- α-Al2O3 (R-3c), C on O's site, charge -1, spin 1/2, about C2 symmetry, nucleus: Al with 5 O at 1.87 to 2.10 Å and 1 C at 1.96 Å, 1.96 Å from the atom with the most spin, mean of 2 alike: hybrid DFT (HSE06) aluminum-27 nuclear quadrupole coupling eQV_zz/h -11.8 MHz, asymmetry of the EFG tensor 0.09, Voronoi atomic spin population ρ 0.031 electrons, Ns↑ − Ns↓ in the atom's PAW sphere 0.007 electrons, p contribution to the site's PAW-sphere spin magnetisation 0.010 electrons, integrated d spin density inside the atomic PAW sphere 0.006 electrons
- wurtzite ZnO, Be_Zn, electrically neutral, 1x10^20 defects/cc: HSE06 (partly with r2SCAN force constants) + T-matrix and Boltzmann transport (remark: the same calculation in r2SCAN missed its lab check; the longest shear waves are probably too slow) average rate of phonon scattering by defects at 0.5 THz 0.033 ns⁻¹, average rate of phonon scattering by defects at 1 THz 0.39 ns⁻¹
- the aqueous cleavage of the Si-Cl bond of Si(OSiH3)(OH)2-Cl (a cluster model of SiO2 with leftover Cl) by acid hydrolysis with H3O⁺, 3 further explicit waters, etchant at 1 mol/L, associative path: r2SCAN-D4/SMD//B3LYP-D4 (remark: this method missed its lab check; probably too high, as the hydronium must stay beside the bond) Gibbs free energy barrier at 25 °C (largest rise from the reactants or any preceding minimum) 60.8 kJ/mol, common logarithm of the transition-state theory (TST) rate per bond per second in 1 molar etchant at 25 °C 2.1
- intermediate in the gas-phase ligand-exchange reaction ScCl3 + Al(C2H5)3 → Sc(C2H5)Cl2 + Al(C2H5)2Cl, on the singlet surface, new bonds made with the old ones still present: PW6B95-D3(BJ)//ωB97X-D3(BJ) (remark: not checked against measurements) H_rel (298 K, separated reactants as zero) -157.2 kJ/mol
- the aqueous cleavage of the Ge-O bond of GeCl(OH)2-OGeH3 (a cluster model of GeO2) by acid hydrolysis with H3O⁺, 3 further explicit waters, etchant at 1 mol/L, associative path: ωB97M-V/SMD//B3LYP-D4 (remark: this method missed its lab check; the change with temperature is unreliable) Gibbs free energy barrier at 80 °C (largest rise from the reactants or any preceding minimum) 64.2 kJ/mol, common logarithm of the transition-state theory (TST) rate per bond per second in 1 molar etchant at 80 °C 3.4, Gibbs free energy barrier at 160 °C (largest rise from the reactants or any preceding minimum) 81.3 kJ/mol, common logarithm of the transition-state theory (TST) rate per bond per second in 1 molar etchant at 160 °C 3.2
- interstitial H in amorphous In-Zn oxide (In:Zn = 1:2), charge -1, with H bonded to Zn at 1.65 Å, In at 1.95 Å, and 2.64 Å from the nearest O: DFT (r2SCAN) (remark: a learned potential made the glass; this method's wavenumbers just missed their lab check) highest H vibrational frequency in the harmonic approximation 1578 cm-1, Bader charge of H -0.45 e
- TS for inward diffusion of N at Ir(100), N coverage 1.7 atoms/nm², between the most stable surface site and the most stable subsurface site up to 2.15 Å deep: rev-vdW-DF2 (remark: the real surface reconstructs, unlike this one; rough, as the saddle is mainly a motion of other atoms) N local-mode frequency, lower of two normal to the migration path, host frozen 419 cm-1, higher of the two N vibrational frequencies perpendicular to the path (host atoms fixed) 661 cm-1
- O-deficient monoclinic ZrO2 (P21/c) with 1.56% of O sites vacant and uncompensated, in its most stable orientation for a coherent match to the (001) plane of the polar polymorph under 0% biaxial strain, Zr32O63 supercell: r2SCAN+rVV10 monoclinic angle β 98.6 °, crystal volume per cation-sublattice site 34.72 Å^3, σin-plane, mean (+ tensile, − compressive) -0.8 GPa
- O vacancy near an interface of the HfO2/SiO2/Si(001) stack, 2.2 Å into the amorphous SiO2 from interface 1, the upper (001) face of Si against SiO2, at a site bonded to 2 Si, Fermi level at the VBM of Si, against O2 molecules: hybrid DFT (HSE06) (remark: one site in one model; not checked against measurements) ΔHf (q = 0) 5.46 eV
- neutral Li atom interacting with a neutral Bi atom in vacuum, lowest state found, a positive value means Bi is the positive end of the dipole: scalar-relativistic r2SCAN μ(R = 0.9 Å) -1.67 D, μ(R = 1 Å) -1.49 D, μ(R = 1.1 Å) -1.40 D, μ(R = 1.2 Å) -1.37 D, μ(R = 1.3 Å) -1.42 D, μ(R = 1.4 Å) -1.53 D
- gas-phase reaction GaMe3(NH3) → GaMe3 + NH3: a collision-limit estimate on ωB97M-V//PBE0-D3(BJ) (remark: not checked against measurements) log10 of an upper bound on the high-pressure rate constant in s⁻¹ at 200 °C 10.2, log10 of an upper bound on the high-pressure rate constant in s⁻¹ at 300 °C 11.4, log10 of an upper bound on the high-pressure rate constant in s⁻¹ at 400 °C 12.2
- Ru (P63/mmc, No. 194), free-standing 0.8 nm diameter [0001] nanowire, 16 atoms per unit cell: PBEsol on rescaled r2SCAN geometries (remark: not checked against measurements) energy per atom relative to the bulk crystal at 0 K 1.601 eV/atom, excess energy per unit nominal surface area at 0 K 3.85 J/m2
- I atom loss from gas-phase SiBrI3⁻ to give SiBrI2⁻: ωB97M-V//ωB97X-D3(BJ) (remark: not checked against measurements) dissociation energy (T = 0 K) 1.24 eV
- the reaction Al(C2H5)2(Cp)* → Al(C2H5)2* + (Cp)* on Al/Ir-terminated IrAl(110): optB88-vdW//rev-vdW-DF2 (remark: this method puts whole depositions too far uphill) reaction energy relative to isolated adsorbed species, without coadsorbate interactions 0.16 eV
- wurtzite-structure GaN containing 16.7 at.% zinc and 8.33 at.% niobium relative to total cations, zero stress, one Ga36Zn8Nb4N48 special quasirandom structure (SQS): r2SCAN+rVV10 (remark: not checked against measurements) longitudinal bulk acoustic wave velocity along the c axis, open circuit 7.58 km s⁻¹
- Ir3Li (Imm2, No. 44), at the r2SCAN equilibrium geometry, lattice constants ordered a < c < b: DFT (r2SCAN) ballistic-limit conductance per cross-sectional area, current crossing the (111) plane 1.10 ×10¹⁵ S/m²